shorted metal-ferroelectric-metal structure of Pca2_1 Hf₀.₅Zr₀.₅O₂(001) with Ti-terminated TiN(111) as top and bottom electrodes, 8 cation planes thick, ordered alloy, at -1% biaxial strain, rock-salt TiN strained to fit the film, abrupt single-domain model, polarization counted from cubic fluorite
functional: RPBE on r2SCAN+rVV10 geometries
remark: not checked against measurements
out-of-plane E-field in the film (negative if depolarizing): 0.2 MV/cm

a shorted capacitor of wurtzite Al0.67Sc0.33N (0001) between Mo(110) electrodes, 8 cation planes thick, ordered alloy with zigzag chains of the rarer cation, bcc Mo strained to fit the film, single domain, with Ti in place of the metal of the electrode's first plane at its top interface, polarized away from the top interface
functional: PBEsol on r2SCAN+rVV10 geometries
remark: not checked against measurements
out-of-plane E-field in the film (negative if depolarizing): 4.9 MV/cm